Simulation summary

Within HSE06, rhombohedral SnPbAs2 in R3m is found to have a DOS within ~0.2 eV of EF of 0.437 states/eV per atom and a ⟨vF⟩ of 7.498 10⁵ m/s.

β-indium(II) selenide (+2.25% shear strain between [11-20] and [1-100]) was studied in rev-vdW-DF2, where its strain energy equals 0.988 meV atom⁻¹ and its σ_shear equals 0.469 GPa.

Within r²SCAN+D3(BJ), hexagonal GePBr in P6_3mc (at 3 GPa) is found to have a volume change of -7.569 %.

monoclinic lanthanum chromate(V) (LaCrO4) in C2/c was studied in vdW-DF2 (remark: doubtful: it includes the strain energy of another functional's geometry), where its enthalpy of formation equals -3.00 eV/atom.

orthorhombic ordered SiAs0.5P0.5 in Amm2 was studied in PET-MAD-S 1.6 (machine-learned potential), where its enthalpy of formation equals 0.10 eV/atom.

Within r²SCAN, orthorhombic WRu2Al6 in Fmmm is found to have a DOS within ~0.2 eV of EF of 0.685 states/eV per atom.

Within MACE-MPA-0 (machine-learned potential), orthorhombic Ni5PdGe3 in Amm2 (remark: doubtful: it relaxed to a cell whose proportions differ from the given one's by over 8%) is found to have a Voigt–Reuss–Hill shear modulus of 41.59 GPa, a Hill-averaged Young's modulus of 114.2 GPa, a ν_VRH of 0.373, a longitudinal sound velocity vl (polycrystalline) of 4.818 km/s, a S-wave velocity of the polycrystalline material of 2.164 km/s and a Debye temperature ΘD from the average sound velocity of 310.4 K.

SbAs5S3Se6 in Cm (-3% uniaxial strain along [100]) was studied in r²SCAN+D3(BJ), where its directionally averaged hole effective mass (harmonic mean) equals 0.902 m0, its strain energy equals 6.584 meV atom⁻¹ and its σ_uniaxial (tensile > 0) equals -2.443 GPa.

Within GGA-PBEsol, MnFeZrGe2 in I-4m2 (+3% biaxial strain in the (110) plane, other dimensions held) is found to have an average nearest-neighbour interatomic distance of 2.507 Å, a shortest Fe nearest-neighbour distance of 2.402 Å and a first-shell Fe bond distance (max.) of 2.727 Å.

triclinic C2H6N10S2 in P-1 (at 1.5 GPa) was studied in r²SCAN+D3(BJ), where its calculated bandgap equals 2.39 eV.

Within GGA-PBEsol, monoclinic Mg2AgGaTe3Se in Cm (remark: without LO-TO splitting) is found to have a maximum zone-center phonon frequency (no LO-TO splitting) of 276 cm^-1.

tetragonal ScTa2Ga4 in I4/mmm (-1.5% biaxial strain in the (001) plane) was studied in HSE06, where its DOS within ~0.2 eV of EF equals 0.277 states/eV per atom, its strain energy equals 7.736 meV atom⁻¹ and its average in-plane normal stress (+ tensile, − compressive) equals -4.817 GPa.

Within optPBE-vdW, tetragonal Hf4Nb4Mo in I4/mmm (-1.2% uniaxial strain along [100]) is found to have a DOS within ~0.2 eV of EF of 1.498 states/eV per atom.

Within r²SCAN, rhombohedral BaCa3Pd6Cu2 in R3m is found to have a theoretical density of 7.469 g/cm³, an average nearest-neighbour interatomic distance of 2.770 Å, a lattice parameter a of 5.582 Å, a c of 25.29 Å and an average Pd-site bond length (12 nearest neighbors) of 2.957 Å.

Within optB86b-vdW, monoclinic Zr5CrN6 in C2/m (remark: not the ground state) is found to have a DOS within ~0.4 eV of EF of 0.391 states/eV per atom, a spin polarization around the Fermi energy of 8.32 % and a largest atomic spin magnetic moment of 2.373 μ_B.

Na2HgSnCl6 in R3 was studied in HSE06, where its calculated bandgap equals 2.44 eV.

orthorhombic Y2ScInN4 in Pmm2 was studied in PET-OMat-S (machine-learned potential), where its V/N equals 13.5 A^3/atom.

monoclinic HfZrTa4Mo2C6 in Pm (+1.5% biaxial strain in the (010) plane, other dimensions held) was studied in r²SCAN+SOC, where its calculated bandgap equals 0.00 eV.

Within MS-B86bl, monoclinic CaSnZn2O4 in P2/m (remark: doubtful: it includes the strain energy of another functional's geometry) is found to have an enthalpy of formation of -1.36 eV/atom.

Within LDA, chalcopyrite magnesium silicon arsenide (-4.5% biaxial strain in the (100) plane) is found to have a strain energy of 28.47 meV atom⁻¹ and an average in-plane normal stress (+ tensile, − compressive) of -4.572 GPa.

Within SOGGA, trigonal HgCdSeTe in P3m1 is found to have a V/N of 31.1 A^3/atom.

Within MACE-MPA-0 (machine-learned potential), hexagonal Ag2B in P6_3/mmc is found to have a Voigt–Reuss–Hill shear modulus of 24.29 GPa, a Hill-averaged Young's modulus of 65.70 GPa, a second-order elastic constant C11 of 92.01 GPa, a second-order elastic constant C12 of 53.96 GPa, a second-order elastic constant C13 of 63.11 GPa and a second-order elastic constant C33 of 143.1 GPa.

Within vdW-DF2, monoclinic Mn3FePd4 in P2/m (+0.5% biaxial strain in the (001) plane) is found to have a net magnetic moment μ of 1.95 Bohr magnetons per atom.

Within GGA-PBEsol, tetragonal SrMg2Cu2 in I4/mmm is found to have an incompressibility of 47 GPa.